DFT results

a pseudomorphic Ti overlayer on Ru(0001) (2-monolayer film) was studied in r2SCAN+rVV10, where its WF equals 4.48 eV, its shortest distance between the first layer and substrate Ru atoms equals 2.60 Å, its absolute Hirshfeld spin moment per atom of the top layer equals 0.97 Bohr magnetons and its top-layer d-band centroid relative to the Fermi energy equals 1.36 eV.

Within r2SCAN, a Ga atom (bonded to 5 O at 1.83 to 2.19 Å) in In-Ga-O in the amorphous phase (In:Ga at. ratio 1:2) (quenched sample no. 1, free of defects) (remark: such values missed their lab check; a learned potential made the glass) is found to have a ⁷¹Ga NMR quadrupolar coupling parameter C_Q of 13.8 MHz and an electric field gradient asymmetry parameter of 0.46.

Within rev-vdW-DF2, the reaction Ru(acac)2(CO)2* + O* → Ru(acac)2(CO)* + CO2* on Ru(10-15) (acac: acetylacetonate) (remark: this method puts whole depositions too far uphill) is found to have a reaction energy with each species adsorbed separately of -1.52 eV.

grain boundary diffusion of Sb along the Σ5 (310)[001] symmetric tilt grain boundary in fcc Cu was studied in r2SCAN (remark: this method missed its lab check), where its activation energy for diffusion along [001] (including any defect formation energy) equals 1.36 eV and its activation energy for diffusion along [13̄0] (including any defect formation energy) equals 1.46 eV.

Within transition-state theory on r2SCAN+rVV10, the reaction Mo(CO)6 → Mo(CO)5* + CO at a full inhibitor layer of acetic acid (bound by AcOH + OH* → C2H3O2* + H2O; 5.4 per nm²) on amorphous Al₂O₃ surface with an OH density of 7.2 nm⁻² (surface cell area 1.11 nm², p = 10 Pa) (remark: not checked against measurements; a surface atom is drawn up, over an unknown barrier; an unconfirmed saddle; one patch of a glass that a learned potential made; the reference layer relaxed to a lower form; the slab has a lower form; with estimated vibrations) is found to have a log10 of the pre-exponential factor for the reaction from the adsorbed state in s⁻¹ at 250 °C of 13.0 and a log10(k/s⁻¹) from the adsorbed state at 250 °C of -12.0.

Within HSE06 on r2SCAN geometries, an O atom (bonded to 4 Zn at 1.94 to 2.01 Å) in amorphous InGaZnO_x (In/Ga/Zn molar ratio 1/1/2) (quenched sample no. 3, free of defects) (remark: such values missed their lab check; a learned potential made the glass; the sign means little, as η is near 1) is found to have a ¹⁷O quadrupolar coupling constant C_Q of -1.82 MHz.

Within transition-state theory on r2SCAN+rVV10, the reaction O-H* + Mo(NtBu)2(NMe2)2 → O-Mo(NtBu)2(NMe2)* + HNMe2 (Mo(NtBu)2(NMe2)2 = bis(tert-butylimido)bis(dimethylamido)molybdenum) on amorphous Ta₂O₅ surface with an OH density of 4.7 nm⁻² (surface cell area 1.27 nm², p = 10 Pa) (remark: this method missed its lab check on sticking probabilities; a lower, reacted state exists; an upper limit; no saddle was found; one patch of a glass that a learned potential made; the slab has a lower form) is found to have a log10 of the reaction probability at 250 °C of 0.0.

An In atom (bonded to 7 O; to 6 O without the defect; 3.48 Å from the defect) at an O vacancy holding one H (charge -1; as H on metal; the missing O was bonded to 1 In and 2 Zn; nearest metals Zn at 1.9 Å, Zn at 2.2 Å, In at 2.4 Å, In at 2.8 Å and Zn at 3.1 Å) in amorphous InGaZnO_x (In/Ga/Zn molar ratio 2/1/3) was studied in LAK on r2SCAN geometries (remark: such values missed their lab check, which had only other elements; a learned potential made the glass; it may ionize in a larger cell; metals trap two of the electrons, and in HSE06 such forms are almost never as stable as charge +1), where its ¹¹⁵In quadrupolar coupling constant C_Q equals 196 MHz.

Within r2SCAN, an In atom (with a share of the trapped electrons; neighbours O at 2.10, 2.10, 2.11 and 2.11 Å; nearest metal Zn at 2.95 Å; 2.48 Å from the defect) at an O vacancy (charge 0; the missing O was bonded to 2 In and 2 Zn; nearest metals In at 1.7 Å, Zn at 2.3 Å, In at 2.5 Å, Zn at 2.6 Å and Zn at 3.1 Å) in In-Zn-O in the amorphous phase (In:Zn at. ratio 1:3) (remark: such values missed their lab check, which had only other elements; a learned potential made the glass; it may ionize in a larger cell; includes a lasting rearrangement of the glass) is found to have a ¹¹⁵In quadrupolar coupling constant C_Q of 157 MHz and an electric field gradient asymmetry parameter of 0.81.

A Zn atom (bonded to 4 O; 3.37 Å from the defect) at interstitial H (charge +1; as a hydroxyl; nearest metals Zn at 2.4 Å, Zn at 2.6 Å, In at 2.7 Å, Ga at 3.0 Å and In at 3.0 Å) in melt-quenched amorphous InGaZnO₄ (quench rate 270 K/ps) was studied in HSE06 on r2SCAN geometries (remark: such values missed their lab check; a learned potential made the glass; includes a lasting rearrangement of the glass), where its QCC C_Q for Zn-67 equals 25.9 MHz.

Within LDA, sphalerite-structure AlN:(Ca,Hf) with 25 at.% Ca and 25 at.% Hf relative to all cations (stress-free, Al₂₄Ca₁₂Hf₁₂N₄₈ SQS supercell, one configuration) (remark: not checked against measurements) is found to have an a-axis lattice constant of 4.674 Å.

a neutral He atom interacting with a neutral Co atom in vacuum (energy: CM frame, scattering: classical, potential: repulsive part, state: lowest found) was studied in scalar-relativistic r2SCAN (remark: not checked against measurements), where its momentum-transfer cross section at 100 eV equals 1.12 Å², its momentum-transfer cross section at 300 eV equals 0.550 Å², its momentum-transfer cross section at 1000 eV equals 0.221 Å² and its momentum-transfer cross section at 3000 eV equals 0.0777 Å².

Within ωB97M-V//ωB97X-D3(BJ), the process SnClBr₃(g) + e⁻ → SnBr₃(g) + Cl⁺(g) + 2e⁻ (remark: not checked against measurements) is found to have an Eth (thermochemical, 0 K) of 16.47 eV.

Within DD-RSH-CAM, O in an interstitial position in 2H-MoSe₂ (space group P6₃/mmc) (remark: a lower state may be missing; a charge may not be stable; this method missed its lab check) is found to have an acceptor ionization energy (0/−) of 1.32 eV and a charge-state transition level (0/−) under the CBM of 0.07 eV.

Within r2SCAN, the (100) surface of PbS (space group Fm-3m) (17.9 Å slab, relaxed in the 1×1 cell, cut between atomic planes 2.99 Å apart, with Pb and S outermost on both sides) (remark: may depend on the slab's thickness; may be a surface state) is found to have an E_vac − E_HOMO of 4.57 eV.

Mo(HCl)NCl₃* → MoNCl₃* + HCl* on the Mo/N-terminated β-Mo₂N(001) surface was studied in rev-vdW-DF2 (remark: this method puts whole depositions too far uphill), where its reaction energy with each species adsorbed separately equals -0.42 eV.

Within rev-vdW-DF2, adsorbed SiI₃CH₃ on the Si-terminated (011) facet of PtSi (axes chosen so that b < a < c) (remark: this method missed its lab check) is found to have an Ead (negative = bound) of -0.69 eV and a formation energy referenced to gas-phase CH₄, SiH₄, HI and H₂ of -2.64 eV.

A Zr atom (in C7H12NOZr; bonded to O, N and 5 C, and to 2 O of the surface) of the adsorbed product of the step O-Zr(C5H5)(NMe2)2* + H2O → O-Zr(C5H5)(NMe2)(OH)* + HNMe2 (earlier: ZrCp(NMe2)3 binds at O-H and loses NMe2 as HNMe2) on (1̄11)-oriented monoclinic ZrO₂ after surface hydroxylation (4.5 × 10¹⁴ OH/cm² in bridging sites) (areal coverage of 0.75 per square nanometer) was studied in r2SCAN ΔSCF on r2SCAN+rVV10 geometries (remark: its lab check passed, but had no case like this; the product may have lower forms; less sure for a transition metal in a compound), where its XPS chemical shift of Zr 3d5/2 from the substrate component equals -0.24 eV, its Zr 3d5/2 initial-state shift vs. the substrate line equals -0.20 eV and its screening component of the substrate-referenced zirconium 3d5/2 binding-energy shift equals -0.04 eV.

Ge in place of one Si atom 0.6 Å below the Ni-terminated δ-Ni2Si(100) surface (axes b < a < c) was studied in BEEF-vdW on rescaled rev-vdW-DF2 geometries (remark: the same calculation in rev-vdW-DF2 missed its lab check on pure metals), where its energy of the impurity at this site relative to the same kind of site 3.5 Å deep (negative means more stable here) equals -0.58 eV.

Within r2SCAN+rVV10, the reaction B-C + HF → B-F + H-C of one molecule with one B-C bond in amorphous Si₂₈B₂₄N₅₄C₈H₁₀ cell representing SiBCN with 8 at.% H (at one 1.59 Å bond picked for a low transition state, with the attacked B bonded to 2 N and 1 C, and the leaving C to 3 B and 1 Si at angles of 99°, 116° and 126° to the bond, in the product) (remark: the glass is a bond-switching model) is found to have a d(B–C) between the attacked and leaving atoms of 2.81 Å, a distance of the molecule's fluorine atom from the attacked boron atom of 1.38 Å, a distance of the transferred hydrogen atom from the molecule's fluorine atom of 1.89 Å and a distance between the leaving-group carbon and the transferring hydrogen of 1.07 Å.

Within RPBE on rescaled r2SCAN geometries, the V_Al–N complex in Al₃Sc (space group Pm3̄m) (3 Al and 2 Sc around the N atom, energy to form the vacancy counted, N₂ gas as the N source, removed Al placed in a pure Al reservoir) (remark: not checked against measurements) is found to have a dissolution energy neglecting zero-point vibrations of 0.59 eV and a heat of solution with the ZPE correction calculated in r2SCAN of 0.61 eV.

Within transition-state theory on r2SCAN+rVV10, the reaction Mo(CO)5* + H2 → Mo(CO)5(H2) (which leaves the surface) on AlN(0001), with NH2 on three in four of the top Al atoms and NH3 on the rest, carrying the product of Mo(CO)6 → Mo(CO)5* + CO (surface cell area 1.00 nm², p = 10 Pa) (remark: not checked against measurements; the polar slab has an unscreened field) is found to have an Arrhenius activation energy referenced to the adsorbed state at 250 °C of 0.94 eV, a log10 of the pre-exponential factor for the reaction from the adsorbed state in s⁻¹ at 250 °C of 11.4, a log10(k/s⁻¹) from the adsorbed state at 250 °C of 2.3, a log10 of the rate constant of the reverse reaction in s⁻¹ at 250 °C of 8.4 and a log10 of the reaction probability at 250 °C of -9.7.

Within PBE0-D3(BJ)//ωB97X-D3(BJ), the gas-phase electron-impact dissociative ionization e + NHBr → NBr⁺ + H + 2e (remark: not checked against measurements) is found to have an Eth (thermochemical, 0 K) of 13.95 eV.

CH₃CH₂CC* → CH₃CHCC* + H* on Co/Si-terminated CoSi₂(110) was studied in rev-vdW-DF2 (remark: not checked against measurements), where its reaction energy with each species adsorbed separately equals 0.31 eV.

Within harmonic transition-state theory on r2SCAN+rVV10//rev-vdW-DF2, SiH₄* dissociation into SiH₃* and H* on Si-terminated C54 TiSi₂(111) with 8.8 Si adatoms per nm² (lateral cell area: 1.36 nm²) (remark: the same calculation in rev-vdW-DF2 missed its lab check on clean surfaces' barriers) is found to have a log₁₀ of the forward rate constant kf (s⁻¹) at 200 °C of 2.5, a log₁₀ of the forward rate constant kf (s⁻¹) at 300 °C of 4.0, a log₁₀ of the forward rate constant kf (s⁻¹) at 400 °C of 5.1, a log₁₀(k_−1/s⁻¹), reverse step, per site with θ = 1 for each reacting adsorbate, T = 300 °C of -1.3 and a common logarithm of the reaction probability per molecule striking the surface from the gas at 300 °C of -8.0.

Within r2SCAN, Ta on In's site in bixbyite In2O3 (space group Ia-3) (charge +2, on the In site with 6 O at 2.13 to 2.23 Å) (remark: such values missed their lab check) is found to have a mean initial-state O 1s binding energy shift of 4 atoms at 2.0 Å from the defect centre, relative to the pristine crystal of 1.21 eV, a mean initial-state O 1s binding energy shift of 2 atoms at 2.1 Å from the defect centre, relative to the pristine crystal of 0.99 eV and a mean initial-state O 1s binding energy shift of 2 atoms at 3.8 Å from the defect centre, relative to the pristine crystal of 0.75 eV.

BH₂F on Ir(211) was studied in RPBE//rev-vdW-DF2 (remark: the same calculation in rev-vdW-DF2 missed its lab check on binding energies; a bond is so stretched that an adsorbate may be little more than its pieces; some starts fell apart, so it may be short-lived), where its G_ads (harmonic), 10 Pa, 200 °C equals 0.42 eV, its G_ads (harmonic), 10 Pa, 300 °C equals 0.66 eV and its G_ads (harmonic), 10 Pa, 400 °C equals 0.91 eV.

Within harmonic transition-state theory on RPBE//rev-vdW-DF2, the reaction Me-amd* → CH3NC(CH3)NCH2* + H* on Ni(111) (Me-amd: N,N'-dimethylacetamidinate) is found to have a log₁₀ of the forward rate constant kf (s⁻¹) at 200 °C of 7.3, a log₁₀ of the forward rate constant kf (s⁻¹) at 300 °C of 8.3, a log₁₀ of the forward rate constant kf (s⁻¹) at 400 °C of 9.1 and a log₁₀(k_−1/s⁻¹), reverse step, per site with θ = 1 for each reacting adsorbate, T = 300 °C of 7.0.

the loss of Cl⁻ from SbHCl on gas-phase electron attachment to leave neutral SbH was studied in ωB97M-V//ωB97X-D3(BJ) (remark: not checked against measurements), where its Eth (thermochemical, 0 K) equals -0.43 eV.

Within r2SCAN with HSE06 band edges, Li in an interstitial position in WO₃ (space group P2₁/c) (optimal growth conditions for doping, Li at -2.71 eV on a chemical-potential scale where the pure element is 0) (remark: a lower state may be missing; not checked against measurements) is found to have a charge-state +1 formation energy (EF at the VB maximum) of -2.66 eV and a defect formation energy with EF halfway between the VBM and CBM of -1.11 eV.

Within r2SCAN+rVV10, a lone Ru ad-atom directly on MgO(100), with no layer in between is found to have a dTS(ad–O), shortest, lowest-barrier hop of 2.50 Å, an adatom height at the transition state of the easiest hop, relative to the clean surface's outermost atom of 2.09 Å, a q_Bader at the saddle point of the easiest hop of -0.14 e and an absolute Hirshfeld spin moment of the adatom at the saddle point of the easiest hop of 3.60 Bohr magnetons.

An O atom (bonded to 1 H at 1.00 Å, 1 Al at 2.04 Å and 2 In at 2.16 to 2.48 Å; bonded to the added H; 0.7 Å into the amorphous In3GaZn2O8 from the interface) at an O vacancy with added 2 H (charge +3; spin moment 1 μB; 1.9 Å into the amorphous In3GaZn2O8 from the interface) in a stack of a-Al₂O₃ on a-In₃GaZn₂O₈ was studied in HSE06 ΔSCF (remark: atoms' shifts narrowly missed their lab check; one small model of the interface; the mean of any spin-split line; includes a wider rearrangement of the stack; the passivant doesn't stay bonded at the defect), where its XPS binding-energy shift of O 1s from the same atom's defect-free value equals 2.09 eV.